Simulation summary

According to r2SCAN+rVV10, Sr₆SbAsN₂ (Fm3̄m) (non-spin-polarized) has a mean atomic volume of 27 Å³ per atom.
According to DFT-r2SCAN, Ni₃Fe₂O₆ (C2/m) has a mean atomic volume of 10 Å³ per atom.
According to DFT-r2SCAN, Na₃Mn₄O₈ (C2/m) has a formation energy per atom of -2.0 eV per atom.
According to DFT-r2SCAN, NaLi₄Ba (F4̄3m) has a crystallographic density D_x of 1.65 g/cm^3, a decomposition energy ΔE_d (compound minus competing phases) of 27 meV atom⁻¹, a cohesive energy per atom of 1.55 eV per atom and a DOS at the Fermi level of 0.81 per eV per atom.
According to DFT-r2SCAN, CeVB₄ (Cmmm) has a crystallographic density D_x of 6.18 g/cm^3, a decomposition energy ΔE_d (compound minus competing phases) of 9 meV atom⁻¹, a cohesive energy per atom of 6.28 eV per atom and a DOS at the Fermi level of 0.28 per eV per atom.
According to DFT-PBE, LiTlO₂ (I4₁/amd) has a formation energy per atom of -1.1 eV per atom.
At the rev-vdW-DF2 level, Rb₇I₅ (R3m) shows a magnetization M of 0.0 μB/atom.
According to DFT-r2SCAN, RbSnCl₃ (R3m) has a formation energy per atom of -1.6 eV per atom.
According to DFT-r2SCAN, RbCo₄O₈ (I4/m) (remark: the magnetic order is undecided) has a largest local moment of 0.51 μ_B, a saturation magnetization of 0.00 T, an absolute DOS spin polarization at E_F of 0.0 % and an E(lowest non-FM order) − E(FM) of -2 meV per magnetic atom.
According to DFT-r2SCAN, CuBO₃ (R3̄c) has a magnetization M of 0.0 μB/atom.
At the DFT-r2SCAN level, Mn₂Rh₄PtAlB₂ (Pmc2₁) shows a mean atomic volume of 13 Å³ per atom.
According to DFT-r2SCAN, NaPN2 (Pna21) has a formation energy per atom of -0.8 eV per atom.
According to r2SCAN+rVV10, Ba₂(OH)₄·3H₂O (Pm) has a crystallographic density D_x of 3.52 g/cm^3, a decomposition energy ΔE_d (compound minus competing phases) of 34 meV atom⁻¹ and a cohesive energy per atom of 4.05 eV per atom.
At the DFT-r2SCAN level, Na₂Ga₂O(BO₃)₂ (P312) shows a formation energy per atom of -2.3 eV per atom.
According to DFT-r2SCAN, LuCuSe₂ (P3m1) has a first-step mass loss due to Se release of 10.0 %.
According to r2SCAN+rVV10, MnSnO₂(OH)₂ (Fdd2) has a crystallographic density D_x of 5.32 g/cm^3, a decomposition energy ΔE_d (compound minus competing phases) of -18 meV atom⁻¹ and a cohesive energy per atom of 4.52 eV per atom.